Relaxed structures from a DFT study of the aqueous cleavage of the In-N bond of In(OH)F(H2O)-NHIn(OH)2(H2O) (a cluster model of InN) by HF with H3O⁺; 3 further explicit waters, its parts already together

They can include metastable forms and fragments. Learned potentials proposed many of the starting structures.

An intermediate (2 F, 18 H, 2 In, 1 N and 9 O atoms, charge +1, singlet), relaxed in B3LYP-D4 in a continuum of water:
32
pbc="F F F"
O 1.842 0.311 -0.908
In 0.214 1.645 -0.435
O 1.058 3.441 -1.023
O 0.732 1.988 1.788
N -1.099 0.055 0.269
In -0.243 -1.558 1.446
O -0.453 -2.868 -0.415
O -2.392 -2.065 2.154
F 0.19 -3.208 2.588
F 0.097 -0.189 3.034
O 1.921 -1.428 0.908
O -1.672 3.05 -0.132
O -0.696 1.183 -2.557
O 0.45 -1.339 -2.427
H 2.641 0.77 -1.208
H 2.015 -0.694 0.182
H 0.54 1.178 2.347
H 1.667 2.203 1.93
H -1.582 -0.346 -0.539
H -0.105 -2.387 -1.221
H -2.451 -2.954 2.542
H -3.066 -2.041 1.453
H 0.047 -3.699 -0.36
H 2.471 -1.153 1.658
H 1.942 3.268 -1.38
H -1.835 0.478 0.842
H -2.146 2.913 0.705
H -1.422 3.989 -0.133
H -0.321 1.748 -3.251
H -0.395 0.266 -2.765
H 0.919 -1.769 -3.158
H 1.13 -0.787 -1.936

The products' complex (2 F, 18 H, 2 In, 1 N and 9 O atoms, charge +1, singlet), relaxed in B3LYP-D4 in a continuum of water:
32
pbc="F F F"
O -0.925 -0.978 0.07
In 1.057 -1.553 0.554
O 1.813 -0.19 -1.109
O 2.943 -2.125 1.208
N 0.997 -3.337 -0.851
In -0.936 2.603 -0.743
O -1.072 0.676 -1.918
O -1.861 1.304 0.865
F -0.491 3.617 -2.487
F -1.182 4.263 0.463
O -3.14 2.786 -1.37
O 0.127 -2.673 2.363
O 1.152 0.349 1.826
O 1.022 2.075 -0.117
H -1.53 -1.734 0.05
H 1.59 0.764 -0.84
H 3.275 -1.486 1.855
H -1 -0.085 -1.249
H 1.696 -3.243 -1.595
H -0.308 0.581 -2.51
H -1.566 1.567 1.751
H -1.533 0.356 0.714
H 1.196 -4.215 -0.363
H -3.753 2.776 -0.616
H -3.337 3.607 -1.852
H 0.086 -3.442 -1.305
H -0.799 -2.943 2.246
H 0.607 -3.479 2.618
H 1.073 1.13 1.184
H 0.405 0.424 2.441
H 1.618 2.838 -0.09
H 2.779 -0.232 -1.193

The products' complex (2 F, 18 H, 2 In, 1 N and 9 O atoms, charge +1, singlet), relaxed in B3LYP-D4 in a continuum of water:
32
pbc="F F F"
O 1.214 0.115 -1.685
In -0.869 0.359 -1.374
O -1.151 -1.445 -0.274
O 1.283 1.369 1.678
N -3.093 0.669 -1.626
In 1.819 -0.687 2.231
O 2.329 -1.164 0.147
O -0.329 -1.109 2.05
F 3.718 -0.013 2.687
F 2.19 -2.632 2.83
O 1.249 -0.114 4.386
O -0.777 2.128 -2.929
O -0.68 1.782 0.195
O -1.084 -0.824 -3.398
H 1.652 0.972 -1.795
H -0.597 -1.881 2.574
H 0.441 1.528 1.052
H 1.917 -0.362 5.048
H -3.618 0.187 -0.891
H 2.206 -2.102 -0.068
H -0.673 -1.281 1.055
H -3.343 1.661 -1.578
H 1.853 -0.61 -0.621
H -0.65 -2.17 -0.677
H 2.023 1.855 1.281
H -3.434 0.315 -2.524
H -0.161 1.958 -3.661
H -1.485 1.846 0.73
H -0.461 2.95 -2.518
H 0.42 -0.52 4.69
H -0.227 -1.189 -3.674
H -1.681 -1.589 -3.344

The reactants' complex (2 F, 18 H, 2 In, 1 N and 9 O atoms, charge +1, singlet), relaxed in B3LYP-D4 in a continuum of water:
32
pbc="F F F"
O -1.221 3.001 -1.735
In 0.266 1.846 -0.337
O 1.776 0.774 0.997
O 1.225 0.581 -2.024
N -1.231 0.284 -0.267
In -0.577 -1.79 0.023
O 0.049 -3.996 0.348
O -0.514 -1.578 2.257
F -2.457 -2.644 0.138
F 0.232 0.663 3.11
O 1.473 -1.443 -0.375
O 1.591 3.403 -0.561
O -0.617 2.579 1.661
O -0.729 -2.298 -2.243
H -1.051 3.956 -1.795
H 1.836 -0.148 0.611
H 1.471 -0.281 -1.566
H 2.054 0.965 -2.354
H -1.764 0.313 -1.142
H 0.903 -4.111 0.798
H -0.215 -0.672 2.62
H 0.041 -2.246 2.69
H -0.593 -4.509 0.867
H 2.006 -2.249 -0.443
H 1.335 0.672 1.883
H -1.905 0.519 0.468
H -2.158 2.922 -1.485
H 1.186 4.13 -1.055
H -0.347 1.884 2.342
H -0.223 3.415 1.956
H -0.211 -1.677 -2.783
H -1.631 -2.262 -2.602

The reactants' complex (2 F, 18 H, 2 In, 1 N and 9 O atoms, charge +1, singlet), relaxed in B3LYP-D4 in a continuum of water:
32
pbc="F F F"
O -2.844 -0.696 2.482
In -1.219 -0.069 0.97
O 0.096 0.295 2.781
O -2.221 1.935 1.58
N 0.241 1.027 -0.249
In 1.34 -0.196 -1.651
O 1.149 -2.222 -0.772
O 3.178 -0.076 -0.364
F 2.311 -1.017 -3.259
F 2.449 0.078 1.996
O 1.873 1.754 -2.795
O -2.419 -0.332 -0.766
O -0.548 -2.086 1.055
O -0.675 -0.453 -2.668
H -2.987 -1.658 2.464
H -0.016 1.181 3.16
H -3.175 1.963 1.392
H -1.848 2.709 1.124
H 0.903 1.524 0.351
H 0.441 -2.227 0.011
H -3.719 -0.301 2.326
H 3.723 0.702 -0.56
H 0.856 -2.881 -1.421
H 2.039 2.53 -2.234
H 1.079 0.226 2.484
H -0.257 1.748 -0.779
H 2.9 0.003 0.632
H -2.987 -1.113 -0.695
H -0.136 -2.278 1.91
H 2.655 1.671 -3.366
H -0.757 -1.274 -3.177
H -1.425 -0.466 -1.961

The reactants' complex (2 F, 18 H, 2 In, 1 N and 9 O atoms, charge +1, singlet), relaxed in B3LYP-D4 in a continuum of water:
32
pbc="F F F"
O -2.639 1.236 1.242
In -1.86 0.24 -0.731
O -3.787 -0.019 -1.381
O 1.656 -2.456 2.074
N -0.638 -1.119 0.422
In 1.507 -0.753 0.53
O -1.2 -0.577 -2.743
O -0.379 2.706 1.477
F 3.537 -0.65 0.803
F 1.294 -0.833 -3.088
O 1.627 0.791 -1.077
O -0.699 1.967 -1.01
O 1.805 -2.299 -1.1
O 1.247 0.755 2.166
H -1.915 1.817 1.583
H -2.841 0.603 1.951
H 2.482 -2.444 2.588
H 1.59 0.287 -1.938
H -0.76 -2.064 0.045
H -0.205 -0.7 -2.898
H -0.439 2.637 0.479
H -0.224 3.636 1.701
H -1.622 -1.418 -2.98
H 0.783 1.346 -1.084
H -4.399 0.261 -0.685
H -1.01 -1.152 1.376
H 0.941 -2.481 2.732
H -0.972 2.503 -1.769
H 2.707 -2.655 -1.135
H 1.646 -1.824 -1.982
H 2.088 1.108 2.499
H 0.677 1.55 1.932
